crystal	system	functional	remark	result
C substituting for Si at the Σ9 (221)[1-10] symmetric tilt grain boundary in fluorite CoSi2	substituting for Si 2.8 Å from the boundary plane, one solute atom per 1.27 nm²	r2SCAN meta-GGA	not checked against measurements	segregation energy relative to a substitutional site in bulk CoSi₂ (negative = favorable segregation) -0.80 eV
substitutional B on the Si site at the Si-terminated CoSi₂(111)/Ta-terminated WC-type TaN(0001) coincidence interface	one solute per 0.86 nm² of interface, lattice-matched at 7:12 surface cells with a 10.9° twist, mismatch strain of -2.2% and -2.2% taken up by TaN	r2SCAN meta-GGA	not checked against measurements; an idealized interface, with no sites tried inside the TaN	energy change on moving the solute from a substitutional site in bulk CoSi₂ to the most stable segregation site -1.76 eV
Si-site Sb at the coincidence heterointerface of CoSi₂(111) (Si termination) with Si₃N₄(0001) (β phase)	one solute per 0.49 nm² of interface, lattice-matched at 4:1 surface cells with a 0° twist, mismatch strain of -1.2% and -1.2% taken up by Si₃N₄	DFT (PBEsol)	not checked against measurements; an idealized interface, with no sites tried inside the Si3N4	energy change on moving the solute from a substitutional site in bulk CoSi₂ to the most stable segregation site -0.22 eV